{"formula": "oldhamite (CaS)", "case": "Na incorporated on the Ca sublattice", "xc": "the study of a defect (r2SCAN, against HSE06's band edges, with one trapped carrier's self-interaction removed)", "E_f(defect) at EF = (EV + EC)/2 for the most favorable chemical potentials [eV]": -0.24}
{"formula": "cubic ReTeSe", "sg": "F-43m, cubic", "case": "interstitial H", "xc": "the study of a defect (r2SCAN+rVV10, against HSE06's band edges)", "E_f(defect) at EF = (EV + EC)/2 for the most favorable chemical potentials [eV]": 1.59}
{"formula": "rhombohedral rubidium lanthanum selenide (RbLaSe2)", "sg": "R-3m, rhombohedral", "case": "As incorporated on the Se sublattice", "xc": "the study of a defect (r2SCAN+rVV10, against HSE06's band edges, with one trapped carrier's self-interaction removed)", "E_f(defect) at EF = (EV + EC)/2 for the most favorable chemical potentials [eV]": 0.99, "hν_max of the emission band [eV]": 1.08, "classical capture barrier [eV]": 0.64}
{"formula": "rhombohedral Hf6CCl12", "sg": "R-3, rhombohedral", "case": "interstitial H", "xc": "the study of a defect (r2SCAN+rVV10, against HSE06's band edges)", "E_f(defect) at EF = (EV + EC)/2 for the most favorable chemical potentials [eV]": 0.94}
{"formula": "monoclinic PdSeO4", "sg": "C2/c, monoclinic", "case": "interstitial H", "xc": "the study of a defect (r2SCAN, against HSE06's band edges)", "E_f(defect) at EF = (EV + EC)/2 for the most favorable chemical potentials [eV]": 1.28}
{"formula": "MgAlH5", "sg": "C2221", "case": "Li on Mg's site", "xc": "the study of a defect (r2SCAN, against HSE06's band edges)", "E_f(defect) at EF = (EV + EC)/2 for the most favorable chemical potentials [eV]": 1.35}
{"formula": "orthorhombic CuSe3Br", "sg": "Pmna, orthorhombic", "case": "interstitial H", "xc": "the study of a defect (r2SCAN+rVV10, against HSE06's band edges)", "E_f(defect) at EF = (EV + EC)/2 for the most favorable chemical potentials [eV]": 1.62, "formation energy of interstitial H⁺ with the Fermi level at the valence band maximum [eV]": 1.11}
{"formula": "trigonal zinc beryllium sulfide (ZnBeS2)", "sg": "P3m1, trigonal", "case": "P incorporated on the S sublattice", "xc": "the study of a defect (r2SCAN+rVV10, against HSE06's band edges, with one trapped carrier's self-interaction removed)", "E_f(defect) at EF = (EV + EC)/2 for the most favorable chemical potentials [eV]": 0.25}
{"formula": "rhombohedral sodium yttrium telluride (NaYTe2)", "sg": "R-3m, rhombohedral", "case": "Sb incorporated on the Te sublattice", "xc": "the study of a defect (r2SCAN+rVV10, against HSE06's band edges)", "E_f(defect) at EF = (EV + EC)/2 for the most favorable chemical potentials [eV]": 0.81}
{"formula": "tetragonal cesium palladium fluoride (Cs2PdF4)", "sg": "I4/mmm, tetragonal", "case": "interstitial H", "xc": "the study of a defect (r2SCAN+rVV10, against HSE06's band edges)", "E_f(defect) at EF = (EV + EC)/2 for the most favorable chemical potentials [eV]": 2.09}
{"formula": "rhombohedral sodium lanthanum telluride (NaLaTe2)", "sg": "R-3m, rhombohedral", "case": "interstitial H", "xc": "the study of a defect (r2SCAN, against HSE06's band edges)", "E_f(defect) at EF = (EV + EC)/2 for the most favorable chemical potentials [eV]": 1.74, "formation energy of interstitial H⁺ with the Fermi level at the valence band maximum [eV]": 0.85}
{"formula": "layered perovskite K2ZnF4", "case": "Ca incorporated on the K sublattice", "xc": "the study of a defect (r2SCAN, against HSE06's band edges, with one trapped carrier's self-interaction removed)", "E_f(defect) at EF = (EV + EC)/2 for the most favorable chemical potentials [eV]": 0.03}
{"formula": "orthorhombic Cu3NbTe2S2", "sg": "Cmm2, orthorhombic", "case": "interstitial H", "xc": "the study of a defect (r2SCAN+rVV10, against HSE06's band edges)", "E_f(defect) at EF = (EV + EC)/2 for the most favorable chemical potentials [eV]": 1.95, "formation energy of interstitial H⁺ with the Fermi level at the valence band maximum [eV]": 1.34}
{"formula": "4H-SiC", "sg": "P63mc", "case": "B on Si's site", "xc": "the study of a defect (r2SCAN, against HSE06's band edges)", "E_f(defect) at EF = (EV + EC)/2 for the most favorable chemical potentials [eV]": 1.38}
{"formula": "monoclinic indium thorium bromide (In2ThBr6)", "sg": "C2/c, monoclinic", "case": "interstitial H", "xc": "the study of a defect (r2SCAN+rVV10, against HSE06's band edges)", "E_f(defect) at EF = (EV + EC)/2 for the most favorable chemical potentials [eV]": 1.54}
{"formula": "monoclinic lithium strontium copper selenide (LiSr2Cu3Se4)", "sg": "P21/m, monoclinic", "case": "Cu vacancy", "xc": "the study of a defect (r2SCAN+rVV10, against HSE06's band edges)", "E_f(defect) at EF = (EV + EC)/2 for the most favorable chemical potentials [eV]": -0.39}
{"formula": "monoclinic PbGeS3", "sg": "P21/c, monoclinic", "case": "P incorporated on the S sublattice", "xc": "the study of a defect (r2SCAN+rVV10, against HSE06's band edges, with one trapped carrier's self-interaction removed)", "E_f(defect) at EF = (EV + EC)/2 for the most favorable chemical potentials [eV]": 0.64}
{"formula": "tetragonal silver indium aluminum telluride (Ag2InAlTe4)", "sg": "I-4, tetragonal", "case": "interstitial H", "xc": "the study of a defect (r2SCAN, against HSE06's band edges)", "E_f(defect) at EF = (EV + EC)/2 for the most favorable chemical potentials [eV]": 1.77, "formation energy of interstitial H⁺ with the Fermi level at the valence band maximum [eV]": 1.04}
{"formula": "defect chalcopyrite CdAl2Te4", "sg": "I-4", "case": "interstitial H", "xc": "the study of a defect (r2SCAN, against HSE06's band edges)", "E_f(defect) at EF = (EV + EC)/2 for the most favorable chemical potentials [eV]": 1.82}
{"formula": "tetragonal barium silver indium telluride (Ba2AgInTe4)", "sg": "I-42m, tetragonal", "case": "interstitial H", "xc": "the study of a defect (r2SCAN, against HSE06's band edges)", "E_f(defect) at EF = (EV + EC)/2 for the most favorable chemical potentials [eV]": 1.55, "formation energy of interstitial H⁺ with the Fermi level at the valence band maximum [eV]": 0.68}
{"formula": "trigonal intermetallic SrCa2Bi2", "sg": "P-3m1, trigonal", "case": "interstitial H", "xc": "the study of a defect (r2SCAN, against HSE06's band edges)", "E_f(defect) at EF = (EV + EC)/2 for the most favorable chemical potentials [eV]": 1.27}
{"formula": "orthorhombic ZnSnAs2P12", "sg": "Pnma, orthorhombic", "case": "interstitial H", "xc": "the study of a defect (r2SCAN, against HSE06's band edges)", "E_f(defect) at EF = (EV + EC)/2 for the most favorable chemical potentials [eV]": 1.59}
{"formula": "orthorhombic gallium aluminum phosphide (Ga3Al2P5)", "sg": "Cmc21, orthorhombic", "case": "interstitial H", "xc": "the study of a defect (r2SCAN, against HSE06's band edges)", "E_f(defect) at EF = (EV + EC)/2 for the most favorable chemical potentials [eV]": 2.00}
{"formula": "monoclinic thorium tin iodide (ThSnI6)", "sg": "P21/m, monoclinic", "case": "In incorporated on the Sn sublattice", "xc": "the study of a defect (r2SCAN+rVV10, against HSE06's band edges)", "E_f(defect) at EF = (EV + EC)/2 for the most favorable chemical potentials [eV]": 0.23, "hν_max of the emission band [eV]": 1.31, "classical capture barrier [eV]": 0.72}